Simulation summary

tetragonal ordered PbS0.5Te0.5 [#122] by HSE06 => calculated band-gap energy 1.04 eV